* hydroxylated α-cristobalite SiO2(101) (single silanols, 4.9 OH/nm²), C atom (in C13H17HfO; bonded to 3 C and Hf; one of 2 alike) of the adsorbed product of the step O-H* + Hf(MeCp)2Me(OMe) → O-Hf(MeCp)2(OMe)* + CH4, adsorbed at a surface density of 0.61 × 10¹⁴ per cm²: r2SCAN+rVV10 (remark: the product may have lower forms) shortest bond length C-C 1.41 Å, longest bond length C-C 1.49 Å, bond length C-Hf 2.55 Å, height above the adsorbate-free surface's top heavy atom 2.6 Å
* hydroxylated monoclinic HfO2(-111), with 2.3 terminal OH and 2.3 bridging OH per nm², C atom (in C13H17HfO; bonded to 3 C and Hf; one of 2 alike) of the adsorbed product of the step O-H* + Hf(MeCp)2Me(OMe) → O-Hf(MeCp)2(OMe)* + CH4, coverage 0.76 per nm²: r2SCAN+rVV10 (remark: the product may have lower forms) shortest bond length C-C 1.41 Å, longest bond length C-C 1.49 Å, bond length C-Hf 2.63 Å, height above the adsorbate-free surface's top heavy atom 2.5 Å
* gaseous tris(ethylcyclopentadienyl)yttrium (Y(EtCp)3), C atom (bonded to 3 C and Y; one of 3 alike), molecule in isolation: r2SCAN+rVV10 shortest bond length C-C 1.41 Å, longest bond length C-C 1.50 Å, bond length C-Y 2.71 Å
* clean (001) face of TiSi2 in the C54 structure, C atom (bonded to 3 C, and to Ti of the surface) of intact adsorbed Pt(MeCp)Me3, adsorbed at a surface density of 0.64 × 10¹⁴ per cm²: r2SCAN+rVV10 (remark: the thin slab distorts; the surface is metastable, as it has a lower form; partly dissociated, with a bond stretched by over 18%; at best metastable, as a reacted form is lower) shortest bond length C-C 1.40 Å, longest bond length C-C 1.49 Å, bond length C-Ti (to the surface) 2.52 Å, height above the adsorbate-free surface's top heavy atom 2.6 Å
* bare TiN(100), C atom (in C5H9O2; bonded to 4 C) of reacted tBuCOOH (split into C5H9O2 (on Ti) and H (on Ti)), coverage 0.86 per nm²: r2SCAN+rVV10 (remark: other products may be lower) shortest bond length C-C 1.52 Å, longest bond length C-C 1.54 Å, height above the adsorbate-free surface's top heavy atom 4.1 Å
* clean (111) surface of iridium, C atom (bonded to 3 C and Pt) of intact adsorbed Pt(MeCp)Me3, adsorbed at a surface density of 0.98 × 10¹⁴ per cm²: r2SCAN+rVV10 shortest bond length C-C 1.40 Å, longest bond length C-C 1.49 Å, bond length C-Pt 2.31 Å, height above the adsorbate-free surface's top heavy atom 2.9 Å
* clean (0001) surface of cobalt, C atom (in C10H8Co; bonded to 2 C and Co, and to 2 Co of the surface; one of 2 alike) of reacted CoCp2 (split into C10H8Co (on Co) and 2 × H (on Co)), adsorbed at a surface density of 1.19 × 10¹⁴ per cm²: r2SCAN+rVV10 (remark: other products may be lower) shortest bond length C-C 1.45 Å, longest bond length C-C 1.46 Å, bond length C-Co 2.13 Å, shortest bond length C-Co (to the surface) 1.95 Å, longest bond length C-Co (to the surface) 2.36 Å, height above the adsorbate-free surface's top heavy atom 1.9 Å
* clean RuAl(110) slab, C atom (in C11H22HfN3; bonded to 2 C and Hf, and to Al and Ru of the surface) of reacted HfCp(NMe2)3 (split into C11H22HfN3 (on Al and Ru) and H (on Ru)), adsorbed at a surface density of 1.00 × 10¹⁴ per cm²: r2SCAN+rVV10 (remark: other products may be lower) shortest bond length C-C 1.46 Å, longest bond length C-C 1.49 Å, bond length C-Hf 2.53 Å, bond length C-Al (to the surface) 2.14 Å, bond length C-Ru (to the surface) 2.21 Å, height above the adsorbate-free surface's top heavy atom 1.7 Å
* clean Si-Co-Si trilayer-terminated CoSi2(111), C atom (bonded to 3 C and N) of intact adsorbed tBuNH2, adsorbed at a surface density of 0.91 × 10¹⁴ per cm²: r2SCAN+rVV10 shortest bond length C-C 1.52 Å, longest bond length C-C 1.53 Å, bond length C-N 1.52 Å, height above the adsorbate-free surface's top heavy atom 3.1 Å
* clean Si(100)-p(2×2) surface with asymmetric dimers, C atom (bonded to 3 C and N) of intact adsorbed tBuNH2, adsorbed at a surface density of 0.85 × 10¹⁴ per cm²: r2SCAN+rVV10 shortest bond length C-C 1.52 Å, longest bond length C-C 1.53 Å, bond length C-N 1.53 Å, height above the adsorbate-free surface's top heavy atom 2.5 Å
* clean (110) surface of tungsten, C atom (bonded to 3 C and Ru; one of 2 alike) of intact adsorbed tricarbonyl(2,3-dimethylbutadiene)ruthenium, adsorbed at a surface density of 0.88 × 10¹⁴ per cm²: r2SCAN+rVV10 (remark: at best metastable, as a reacted form is lower) shortest bond length C-C 1.42 Å, longest bond length C-C 1.50 Å, bond length C-Ru 2.22 Å, height above the adsorbate-free surface's top heavy atom 4.3 Å
* clean NiAl(110) slab, C atom (in C4F4; bonded to 2 C, and to Ni and Al of the surface) of reacted hexafluorobutadiene (split into 2 × F (on Al) and C4F4 (on Al and Ni)), adsorbed at a surface density of 1.08 × 10¹⁴ per cm²: r2SCAN+rVV10 (remark: other products may be lower) shortest bond length C-C 1.35 Å, longest bond length C-C 1.46 Å, bond length C-Ni (to the surface) 2.03 Å, bond length C-Al (to the surface) 2.22 Å, height above the adsorbate-free surface's top heavy atom 1.7 Å
* clean AlN(10-10) slab, C atom (bonded to 2 C and O) of intact adsorbed acetylacetone (enol), adsorbed at a surface density of 1.08 × 10¹⁴ per cm²: r2SCAN+rVV10 (remark: at best metastable, as a reacted form is lower) shortest bond length C-C 1.35 Å, longest bond length C-C 1.49 Å, bond length C-O 1.35 Å, height above the adsorbate-free surface's top heavy atom 2.5 Å
* Si0.5Ge0.5(100)-(2×1), with one H on each dimer atom, C atom (in C4F6; bonded to 2 C and F; one of 2 alike) of reacted hexafluorobutadiene (inserted into a surface Ge-Si bond), coverage 0.82 per nm²: r2SCAN+rVV10 (remark: one random arrangement of the alloy; other products may be lower) shortest bond length C-C 1.34 Å, longest bond length C-C 1.48 Å, bond length C-F 1.34 Å, height above the adsorbate-free surface's top heavy atom 2.3 Å
* bare α-Al2O3(0001), C atom (bonded to 2 C and F; one of 2 alike) of intact adsorbed hexafluorobutadiene, coverage 0.73 per nm²: r2SCAN+rVV10 shortest bond length C-C 1.34 Å, longest bond length C-C 1.51 Å, bond length C-F 1.44 Å, height above the adsorbate-free surface's top heavy atom 2.1 Å
* clean (0001) surface of ruthenium, C atom (in C14H16Ru; bonded to 2 C and Ru, and to 2 Ru of the surface) of reacted Ru(EtCp)2 (split into C14H16Ru (on Ru) and 2 × H (on Ru)), adsorbed at a surface density of 0.99 × 10¹⁴ per cm²: r2SCAN+rVV10 (remark: other products may be lower) shortest bond length C-C 1.45 Å, longest bond length C-C 1.46 Å, bond length C-Ru 2.27 Å, shortest bond length C-Ru (to the surface) 2.08 Å, longest bond length C-Ru (to the surface) 2.43 Å, height above the adsorbate-free surface's top heavy atom 1.9 Å